Calculated properties

We ran r2SCAN ΔSCF on r2SCAN+rVV10 geometries on a surface Ru atom (bonded to 6 Al and 4 Ru, and to Cl of the adsorbate; 0.1 Å above the adsorbate-free surface's top heavy atom) beside intact adsorbed PCl3 on RuAl(110) (clean surface) (areal coverage of 1.00 per square nanometer) (remark: its lab check passed, but had no case like this; at best metastable, as a reacted form is lower) and found that its Ru 3d5/2 relative binding energy (substrate line set to zero) is 0.10 eV, its Ru 3d5/2 initial-state shift vs. the substrate line is 0.21 eV and its final-state contribution to the Ru 3d5/2 core-level shift relative to the substrate peak is -0.11 eV.